First-principles data

Compound & Space group & System & Theory & Remark & Result & experiment \\
\hline
Zr2NiGe2 & C2/m & - & PBEsol & - & electronic density of states near the Fermi level (within about 0.2 eV) 0.545 states/eV per atom; VRH shear modulus G 84.80 GPa; Young's modulus (Voigt–Reuss–Hill average) 215.1 GPa; Hill-averaged Poisson ratio 0.268; longitudinal wave speed cL in a polycrystal 5.867 km s⁻¹; S-wave velocity of the polycrystalline material 3.301 km s⁻¹ & - \\
CrMoAs2 & Pmc21 & (010) surface, 18.7 Å film & v2-sregTM & - & work function φ 3.51 eV & - \\
cubic aluminum arsenide(110) slab & - & 12.1 Å thick layer & PBEsol & - & calculated min. direct gap 1.487 eV & bulk AlAs (zincblende, F-43m): smallest direct gap 2.95 eV (300 K) \\
Cs3K2AuAs2 & - & slab model of the (11-20) surface, around 9 Å in thickness, indices relative to the ordered structure's axes & HSE06 & - & ionization potential (IP) 2.42 eV & - \\
Mg9LaY2 & C2/m, monoclinic & neutral Mg-on-Y antisite defect (Mg_Y), simulation box of 36 atoms & optB88-vdW & - & electronic density of states near the Fermi level (within about 0.4 eV) 0.751 states/eV per atom & - \\
Au3Cu5Sn8 & P3m1, trigonal & neutral Cu vacancy (V_Cu) (site 4 of 5), simulation box of 48 atoms & PBEsol & - & electronic density of states near the Fermi level (within about 0.4 eV) 0.351 states/eV per atom & - \\
ScNiAl4(110) slab & P21/m, monoclinic & 11.4 Å thick layer & LDA & doubtful: it includes the strain energy of another functional's geometry & surface energy 1.80 J/m2 & - \\
Zr2PdAl3 & P63/mmc & Li substituting for Pd, 1 in 6 & r2SCAN+D3(BJ)-ATM+SOC & - & electronic density of states near the Fermi level (within about 0.4 eV) 0.793 states/eV per atom & - \\
Sr2Au2Bi & Cmmm & (110) surface, 4.5 Å film & PBEsol & - & surface energy 0.84 J/m2 & - \\
Cd4FeOSe4 & I-4 & (100) surface, 18.1 Å film & r2SCAN+rVV10 & - & work function φ 5.05 eV & - \\
La3CSb & P63/mmc, hexagonal & Bi-on-Sb substitution (Bi_Sb), 1 out of 6 & PET-MAD-S 1.6 (machine-learned potential) & - & energy of substitution 0.41 eV & - \\
CoCu2Al & C2/m, monoclinic & - & BEEF-vdW & - & magnetization M 0.16 Bohr magnetons per atom & - \\
MgHf5Ir6 & C2/m, monoclinic & Ru-on-Ir substitution (Ru_Ir) (next to 6 Hf, 4 Ir and 2 Mg), 1 out of 12 & HSE06 & - & electronic density of states near the Fermi level (within about 0.4 eV) 0.317 states/eV per atom & - \\
SrVZnF6 & P312, trigonal & neutral F vacancy (Vac_F), simulation box of 27 atoms & HSE06 & doubtful: the k-mesh, or the interpolation on it, may be too coarse & calculated gap between the highest occupied and lowest unoccupied levels 0.092 eV & - \\
LaZrGe & I4/mmm, tetragonal & - & LDA & - & electronic density of states near the Fermi level (within about 0.4 eV) 1.252 states/eV per atom & - \\
Hf2W10Mo9C21 & P-62m, hexagonal & long dopant–dopant distance & r²SCAN & doubtful & binding energy Eb of the defect pair (negative for attraction) -0.041 eV & - \\
IGZO & R3m, rhombohedral & neutral S interstitial defect (S_i), simulation box of 28 atoms & r²SCAN & - & largest displacement magnitude among host-lattice atoms 1.334 Å & - \\
Hf2N & Pnnm & neutral H interstitial, 24-atom cell, N-rich & BEEF-vdW & doubtful: it includes the strain energy of another functional's geometry & energy of formation -0.35 eV & - \\
CaPt3B & P4mm, tetragonal & S-on-B substitution (S_B), 1 out of 8 & HSE06 & doubtful & energy of substitution -0.16 eV & - \\
Cs3MnCl5 & I4/mcm, tetragonal & neutral Cl vacancy (V_Cl) (next to 6 Cs), simulation box of 36 atoms & r2SCAN+rVV10 & - & M_tot per cell 19 Bohr magnetons; largest local magnetic moment (spin contribution) 4.326 Bohr magnetons & - \\
Ti4CuNi & P4/mmm, tetragonal & - & r²SCAN & - & C33 173.0 GPa; C44 83.82 GPa; Hill-averaged Poisson ratio 0.311; longitudinal wave speed cL in a polycrystal 6.177 km s⁻¹; S-wave velocity of the polycrystalline material 3.232 km s⁻¹; Debye temperature from elastic constants 438.0 K & - \\
yttrium platinum borocarbide & I4/mmm, tetragonal & - & LDA & - & electronic density of states near the Fermi level (within about 0.4 eV) 0.326 states/eV per atom & - \\
magnesium orthogermanate & I41/amd, tetragonal & - & BLYP & - & calculated maximum bandgap in the neighbourhood of the Fermi energy 3.367 eV; calculated gap between the highest occupied and lowest unoccupied levels 3.367 eV & Mg2GeO4 (spinel, Fd-3m): optical gap 5.1 eV (film, spectroscopic ellipsometry) \\
AlB2-type gadolinium diboride(11-20) slab & - & 6.5 Å thick layer & PET-OMat-S (machine-learned potential) & - & surface energy 1.38 J/m2 & - \\